* Bi grain boundary diffusion along the Σ9 (221)[1-10] symmetric tilt boundary in fcc Cu: GGA-PBEsol (remark: the same calculation in r2SCAN missed its lab check; may depend on the cell's width) migration barrier of the Bi_Cu–V_Cu complex in the [11-4] direction 1.83 eV, E_m of the Bi interstitial/interstitialcy along [1-10] 0.55 eV
* low-density amorphous structure of InGaZnO4 at 4.75 grams per cubic centimetre, O atom (bonded to 3 In; 3.58 Å from the defect) at interstitial H (charge -1; as H on metal; nearest metals Zn at 1.7 Å, In at 2.1 Å, Zn at 2.9 Å, In at 2.9 Å and Ga at 3.3 Å): LAK on r2SCAN geometries (remark: such values missed their lab check; a learned potential made the glass; usually not the lowest form at this charge) ¹⁷O QCC (C_Q) 4.06 MHz
* 3 ML film of MoSe2 with layer sequence (AbA)(BcB)(CaC), stacking written from the bottom layer up, anion sites capitalized: optB86b-vdW (remark: not checked against measurements) distance between neighboring atomic planes at the interface of layers 1 and 2 from the bottom 3.170 Å, distance between neighboring atomic planes at the interface of layers 2 and 3 from the bottom 3.170 Å
* the gas-phase oxidative addition Mo(CH2CHCH2)Cp(CO) + SiH2Cl2 → MoH(CH2CHCH2)(SiHCl2)Cp(CO): ωB97X-D3(BJ) Mo Hirshfeld charge (first reactant) 0.43 e, length of the reacting Si–H bond in the second reactant 1.47 Å, MBO(Si–H) for the reacting bond in the second reactant 0.94, Hirshfeld charge at the Si center of the second reactant 0.35 e
* amorphous multicomponent oxide with In, Ga and Zn cations in a mole ratio of 1:2:1, O atom (bonded to 1 In and 2 Ga at 1.84 to 2.27 Å), defect-free quenched configuration #3: LAK on r2SCAN geometries (remark: such values missed their lab check; a learned potential made the glass) ¹⁷O QCC (C_Q) 4.06 MHz
* amorphous Si3N4 film surface with NH2 and NH site densities of 4.3 and 4.3 nm⁻², respectively, reaction Ru(tmm)(CO)3 → Ru(tmm)(CO)2* + CO (Ru(tmm)(CO)3 = tricarbonyl(trimethylenemethane)ruthenium), in-plane cell area 1.16 nm²: ωB97M-V//r2SCAN+rVV10 (remark: r2SCAN+rVV10 missed its lab check on barriers; its edge-sharing tetrahedra may be unusually reactive; one patch of a glass that a learned potential made; the slab has a lower form) E_TS − E_IS, with the adsorbed state as initial state (IS) 1.57 eV, transition-state energy relative to the separated reactants 0.85 eV
* TaAs [I4_1md], freestanding NW (wire axis ∥ [110], D = 0.6 nm), longitudinal transport at 300 K, one 8-atom Ta4As4 unit per period: PBEsol on rescaled r2SCAN geometries (remark: not checked against measurements; partly reconstructed from the ideal cut) Sharvin conductance 3.00 G₀, ballistic conductance per unit area 0.824 ×10¹⁵ S/m², ballistic conductance per unit area normalised by its bulk value 18.8, σ/σ_bulk (same constant τ) 30.5
* Si2N2O [Cmc2_1], Cu at the Si position (Cu_Si), charge -1, spin 1, about C1 symmetry, nucleus: Cu with 1 O at 1.82 Å and 3 N at 1.87 to 1.91 Å, part of the defect and with the most spin: r2SCAN on HSE06 geometries (remark: not checked against measurements) copper-63 quadrupolar coupling constant -47.4 MHz
* PbTiO3(001) thin-film capacitor (polar tetragonal P4mm phase) with TiN(001) electrodes at zero bias (short circuit), 16 cation planes thick, ending in TiO2 below and PbO above, rock-salt TiN strained to fit the film, abrupt single-domain model, polarized toward the top interface: r2SCAN+rVV10 (remark: not checked against measurements; the electrode is strained by up to 8.1%; sensitive to the k-mesh; carriers spilled into the film in r2SCAN+rVV10, so barriers and fields reflect a pinned band edge, not the interface) D at the film center 87.5 μC/cm2
* a-SiOCN (11 at.% H, Si40O40N18C10H14 supercell), reaction Si-N + HF → Si-F + H-N of one molecule with one Si-N bond, at the bond with the lowest TS energy found: rev-vdW-DF2 on r2SCAN+rVV10 geometries (remark: barely checked against measurements; the glass is a bond-switching model; probably about 0.2 eV too low, to judge by coupled cluster on molecules; the molecule may have easier ways to react) E_act with respect to the molecule's most favorable state next to the bond 0.66 eV
* Si(100)-(2×1), with one H on each dimer atom, RuO4 adsorbed, 1.18 nm² cell: r2SCAN+rVV10 (remark: a lower, reacted state exists; an electron probably moves on adsorption) change in surface dipole moment per simulation cell upon adsorption (positive when its positive end faces outward) -0.29 e Å, ZPE correction to E_ads 0.00 eV, harmonic ΔS of adsorption at 250 °C and 1 bar -136 J/(mol K)
* wz-GaN:Zn,Hf with 12.5% Zn and 12.5% Hf as percentages of all cation sites, fully relaxed, single Ga36Zn6Hf6N48 SQS: r2SCAN+rVV10 (remark: not checked against measurements) √(C_33^D/ρ) 6.77 km/s